Simulation summary

Crystal	Space group	Method	Result	observed
magnesium palladium indium germanide (Mg₃PdIn₃Ge₂)	P-62m, No. 189	DFT (r2SCAN)	volume 21 Å³/atom	-
Pd2AuIn2	Cmc21	DFT (r2SCAN)	reflectance (450 nm) 53 %; reflectance (550 nm) 53 %; reflectance (633 nm) 64 %; reflectance (650 nm) 65 %	-
silver gallium selenide (AgGaSe₂)	P-4m2, No. 115	r2SCAN+rVV10 shifted to the HSE06 gap	refractive index at long wavelengths 2.74; electronic permittivity 7.53; refractive index at 589 nm 2.89; birefringence at long wavelengths 0.062; birefringence at 589 nm 0.390; onset of direct absorption at 1 per μm 0.97 eV	AgGaSe2 (I-42d): electronic permittivity 6.8 (298 K), size of the birefringence 0.033 (single crystal, negative uniaxial); AgGaSe2 (chalcopyrite, I-42d): refractive index 2.57
Mg-Pd-Ga compound MgPd₄Ga₃	R-3m, No. 166	DFT (r2SCAN)	resistivity times mean free path along worst axis 18.7 ×10⁻¹⁶ Ω m²	-
AgPtInO4	Imma	DFT (r2SCAN)	shear modulus 36.7 GPa; Young's modulus 101 GPa; Poisson ratio 0.38; density 8.47 g/cm³; hydrostatic bulk modulus 137 GPa; universal anisotropy index 0.58	-
Mg-Ag-Ga compound Mg₆AgGa₂	C2/m, No. 12	DFT (r2SCAN)	elastic constant (C11) 83.3 GPa; elastic constant (C12) 42.0 GPa; elastic constant (C13) 29.0 GPa; elastic constant (C22) 79.2 GPa; elastic constant (C23) 28.9 GPa; elastic constant (C33) 92.6 GPa	-
I₅PPu₄	C2/m, No. 12	r2SCAN+U	states at the Fermi level per eV per atom of its element (Pu 6d) 0.28; states at the Fermi level per eV per atom of its element (Pu 5f) 1.81; states at the Fermi level per eV per atom of its element (P 3p) 0.065; states at the Fermi level per eV per atom of its element (I 5p) 0.049	-
Nb3Mo4	I4/mmm	DFT (r2SCAN)	shear modulus 87.1 GPa; Young's modulus 232 GPa; Poisson ratio 0.33; density 9.50 g/cm³; hydrostatic bulk modulus 231 GPa; universal anisotropy index 0.71	-
scandium silver silicide (Sc₃Ag₄Si₄)	Immm, No. 71	DFT (r2SCAN)	interband ε2 (0.5 eV) 45; interband ε2 (0.75 eV) 28; interband ε2 (1 eV) 29; interband ε2 (1.25 eV) 28; interband ε2 (1.5 eV) 21; interband ε2 (2 eV) 17	-
TiTaFe4	F-43m	DFT (r2SCAN)	formation energy -0.1 eV/atom	-
C₆H₄B₂O₄	Pbca, No. 61	r2SCAN+rVV10	theoretical least direct gap 4.00 eV	-
PuSe2IBr	P-1	r2SCAN+rVV10	quadrupole coupling size (Br) 63.6 MHz; highest NQR line (Br) 35.4 MHz	-
NiO₈PbSe₂	R-3, No. 148	r2SCAN+U shifted to the HSE06 gap	onset of direct absorption at 1 per μm 5.45 eV; theoretical onset above band gap 0.51 eV; onset of direct absorption at 10 per μm 5.73 eV; direct absorption at 589 nm 0.00 per μm; efficiency of an ideal solar cell 0.5 μm thick by direct absorption 0.0 %	-
HfNi4Al	F-43m	DFT (r2SCAN)	bulk modulus 197 GPa	-
WCr5Ir6	P2/m	DFT (r2SCAN)	field gradient Vzz (W) 6.94 ×10²¹ V/m²; field gradient's asymmetry (W) 0.61	-
Y-Sc-Al compound Y₃ScAl₄	P4/mmm, No. 123	DFT (r2SCAN)	states at the Fermi level per eV per atom of its element (Y 4d) 0.44; states at the Fermi level per eV per atom of its element (Sc 3d) 0.55; states at the Fermi level per eV per atom of its element (Al 3p) 0.13	-